The (01-12) surface plane of calcium thorium nitride (CaTh2N3) (P-3m1) was studied in DFT-PBE, where its work function Φ equals 2.04 eV. Within DFT (r2SCAN), the (100) surface plane of Pr-Mg-Ni compound Pr2MgNi2 (P4/mbm) (spin-paired calculation) is found to have a work function Φ of 3.23 eV. Within DFT (r2SCAN), the (012) surface of Ru2Si (Pnma) is found to have a work function Φ of 4.78 eV. Within DFT (r2SCAN), the (001) surface plane of HfSiAs (P4/nmm) is found to have a work function Φ of 5.12 eV. Within DFT-PBE, the (10-11) surface plane of La-Ga compound LaGa2 (P6/mmm) is found to have a work function Φ of 3.62 eV. Within DFT (r2SCAN), the (010) surface of Y2Ag (Pnma) is found to have a work function Φ of 3.28 eV. The (111) surface plane of CrB-type ZrAl (Cmcm) was studied in DFT (r2SCAN), where its work function Φ equals 4.14 eV. The (010) surface plane of CrB-type strontium monogermanide was studied in DFT-PBE, where its work function Φ equals 2.01 eV. The (311) surface plane of rock-salt scandium monocarbide was studied in r2SCAN+rVV10, where its work function Φ equals 2.89 eV. The (100) surface plane of ThTe (thorium monotelluride) (Pm-3m) was studied in DFT-PBE, where its work function Φ equals 4.32 eV. Within DFT (r2SCAN), the (210) surface plane of B2 nickel beryllide (spin-paired calculation) is found to have a work function Φ of 4.66 eV. Within DFT (r2SCAN), the (001) surface of La4NiN (C2/m) (no spin) is found to have a work function Φ of 2.74 eV.